Task: estimate the HSE06 result for orthorhombic BaTiO3 (ε_biax = +1.5% in the (001) plane).
Answer: computed lowest direct band-gap energy E_dir 4.377 eV
Measurements on unstrained BaTiO3 (tetragonal, P4mm) find a smallest direct gap of 3.05 eV (single crystal, 298 K, from k^2 extrapolation, optical absorption edge).

Q: What does HSE06@PBE give for PbAsO3 (Fm-3m) (at 4 GPa)?
A: The computed lowest direct band-gap energy E_dir is 2.100 eV.

Task: estimate the HSEsol result for a sheet of SnPtSe4 (same cell size and shape as SnPtS4).
Answer: computed lowest direct band-gap energy E_dir 1.781 eV

Q: What does HSE06@PBE give for ilmenite-type LiNbO3 (R-3)?
A: The computed lowest direct band-gap energy E_dir is 5.866 eV.
Measurements on LiNbO3 (R3c) find a smallest direct gap of 3.8 eV (single crystal, optical absorption).